Simulation summary

## Zn₂SiO₄-II, T = 600 K
r2SCAN meta-GGA results
frequency below which phonons contribute 50% of κ_L in 100 nm grains: 73 cm⁻¹
frequency below which phonons contribute 90% of κ_L in 100 nm grains: 191 cm⁻¹

## AgGa₅Se₈ [C2], T = 300 K
r2SCAN meta-GGA results
frequency below which phonons contribute 50% of κ_L in 100 nm grains: 37 cm⁻¹
frequency below which phonons contribute 90% of κ_L in 100 nm grains: 88 cm⁻¹

## SrTiSi₃O₉ [P6̄c2], T = 300 K
r2SCAN meta-GGA results
frequency below which phonons contribute 50% of κ_L in 100 nm grains: 114 cm⁻¹
frequency below which phonons contribute 90% of κ_L in 100 nm grains: 391 cm⁻¹

## delafossite AgRhO₂, T = 300 K
r2SCAN meta-GGA results
frequency below which phonons contribute 50% of κ_L in 100 nm grains: 154 cm⁻¹
frequency below which phonons contribute 90% of κ_L in 100 nm grains: 269 cm⁻¹

## Mn₃O₂F₄ [P4₂/mnm], T = 600 K
r2SCAN+U results
frequency below which phonons contribute 50% of κ_L in 100 nm grains: 92 cm⁻¹
frequency below which phonons contribute 90% of κ_L in 100 nm grains: 218 cm⁻¹

## CaPd(CO₃)₂ [R3̄], T = 600 K
r2SCAN meta-GGA results
frequency below which phonons contribute 50% of κ_L in 100 nm grains: 71 cm⁻¹
frequency below which phonons contribute 90% of κ_L in 100 nm grains: 188 cm⁻¹

## La₂CuTiS₅ [Cmc2₁], T = 600 K
r2SCAN meta-GGA results
frequency below which phonons contribute 50% of κ_L in 100 nm grains: 49 cm⁻¹
frequency below which phonons contribute 90% of κ_L in 100 nm grains: 128 cm⁻¹

## half-Heusler DyNiSb, T = 600 K
r2SCAN meta-GGA results
frequency below which phonons contribute 50% of κ_L in 100 nm grains: 80 cm⁻¹
frequency below which phonons contribute 90% of κ_L in 100 nm grains: 145 cm⁻¹

## Sr₂CoScPO₃ [P4/nmm], T = 300 K
r2SCAN meta-GGA results
frequency below which phonons contribute 50% of κ_L in 100 nm grains: 146 cm⁻¹
frequency below which phonons contribute 90% of κ_L in 100 nm grains: 407 cm⁻¹

## Lu₅Y₃O₁₂ [I2₁2₁2₁], T = 600 K
r2SCAN meta-GGA results
frequency below which phonons contribute 50% of κ_L in 100 nm grains: 61 cm⁻¹
frequency below which phonons contribute 90% of κ_L in 100 nm grains: 117 cm⁻¹

## Gd₅Ru₂O₁₂ [C2/m], T = 600 K
r2SCAN meta-GGA results
frequency below which phonons contribute 50% of κ_L in 100 nm grains: 74 cm⁻¹
frequency below which phonons contribute 90% of κ_L in 100 nm grains: 273 cm⁻¹

## Cd₅TeSe₄ [P3m1], T = 300 K
r2SCAN+rVV10 results
frequency below which phonons contribute 50% of κ_L in 100 nm grains: 37 cm⁻¹
frequency below which phonons contribute 90% of κ_L in 100 nm grains: 98 cm⁻¹

## Li₂PtF₆ [P4₂/mnm], T = 300 K
r2SCAN meta-GGA results
frequency below which phonons contribute 50% of κ_L in 100 nm grains: 64 cm⁻¹
frequency below which phonons contribute 90% of κ_L in 100 nm grains: 217 cm⁻¹

## PdAs2O6 [P-31m], at 300 K
r2SCAN meta-GGA results
frequency below which phonons contribute 50% of κ_L in 100 nm grains: 110 cm⁻¹
frequency below which phonons contribute 90% of κ_L in 100 nm grains: 346 cm⁻¹

## AsO2 [P-1], at 600 K
r2SCAN+rVV10 results
frequency below which phonons contribute 50% of κ_L in 100 nm grains: 59 cm⁻¹
frequency below which phonons contribute 90% of κ_L in 100 nm grains: 300 cm⁻¹

## Ca₆ZrO₈ [Fm3̄m], T = 300 K
r2SCAN meta-GGA results
frequency below which phonons contribute 50% of κ_L in 100 nm grains: 100 cm⁻¹
frequency below which phonons contribute 90% of κ_L in 100 nm grains: 255 cm⁻¹

## CeVO4 [I41/amd], at 300 K
r2SCAN+U results
frequency below which phonons contribute 50% of κ_L in 100 nm grains: 72 cm⁻¹
frequency below which phonons contribute 90% of κ_L in 100 nm grains: 233 cm⁻¹

## Li5TaO5 [C2/c], at 300 K
r2SCAN meta-GGA results
frequency below which phonons contribute 50% of κ_L in 100 nm grains: 72 cm⁻¹
frequency below which phonons contribute 90% of κ_L in 100 nm grains: 270 cm⁻¹

## LaNbO4 [P2/c], at 600 K
r2SCAN meta-GGA results
frequency below which phonons contribute 50% of κ_L in 100 nm grains: 87 cm⁻¹
frequency below which phonons contribute 90% of κ_L in 100 nm grains: 549 cm⁻¹

## Ca₅Si₂N₆ [C2/c], T = 300 K
r2SCAN meta-GGA results
frequency below which phonons contribute 50% of κ_L in 100 nm grains: 127 cm⁻¹
frequency below which phonons contribute 90% of κ_L in 100 nm grains: 411 cm⁻¹

## BaCaPb [Pnma], T = 300 K
r2SCAN meta-GGA results
frequency below which phonons contribute 50% of κ_L in 100 nm grains: 40 cm⁻¹
frequency below which phonons contribute 90% of κ_L in 100 nm grains: 60 cm⁻¹

## Ca₂CdSb₂ [Pnma], T = 300 K
r2SCAN+rVV10 results
frequency below which phonons contribute 50% of κ_L in 100 nm grains: 41 cm⁻¹
frequency below which phonons contribute 90% of κ_L in 100 nm grains: 183 cm⁻¹

## CaFe2Si4O12 [C2], at 300 K
r2SCAN+U results
frequency below which phonons contribute 50% of κ_L in 100 nm grains: 94 cm⁻¹
frequency below which phonons contribute 90% of κ_L in 100 nm grains: 285 cm⁻¹

## Ca₂PdO₄ [Pbam], T = 300 K
r2SCAN meta-GGA results
frequency below which phonons contribute 50% of κ_L in 100 nm grains: 139 cm⁻¹
frequency below which phonons contribute 90% of κ_L in 100 nm grains: 324 cm⁻¹